Computed values

amorphous Si0.8Ba0.2O1.8 on GaN | r2SCAN with hybrid band edges (remark: a learned potential made the glass) | valence-band offset ΔEv (barrier for holes from GaN into Si0.8Ba0.2O1.8): 1.63 eV
NbN(10-10) [P-6m2] contact to PbSe(100) [Fm-3m] | r2SCAN+rVV10 with HSE06 band edges (remark: this method failed a lab check: a barrier's change between two metals on one substrate) | EF − Ev at the interface: -0.173 eV
Sn in contact with a-ZrO2 | r2SCAN with HSE06 band edges (remark: a learned potential made the glass; doubtful) | EF − Ev at the interface: 3.78 eV
Fm-3m Co2MnGe(100) on Pbca PdSe2(001) | r2SCAN+rVV10 with HSE06 band edges (remark: this method failed a lab check: a barrier's change between two metals on one substrate) | EF − Ev at the interface: 0.319 eV
Tl(10-10) [P63/mmc] contact to Pb2ZrTiO6(110) [I4mm] [perovskite (100)] | r2SCAN+rVV10 with HSE06 band edges (remark: this method failed a lab check: a barrier's change between two metals on one substrate) | EF − Ev at the interface: 2.60 eV
amorphous La0.6Hf0.4O1.7 on GaN | r2SCAN with hybrid band edges (remark: a learned potential made the glass) | valence-band offset ΔEv (barrier for holes from GaN into La0.6Hf0.4O1.7): 0.741 eV
BeNb in contact with a-HfO2 | r2SCAN with HSE06 band edges (remark: a learned potential made the glass; doubtful) | EF − Ev at the interface: 4.26 eV
Pb3Ir on amorphous ZrO2 | r2SCAN with HSE06 band edges (remark: a learned potential made the glass; doubtful) | EF − Ev at the interface: 3.77 eV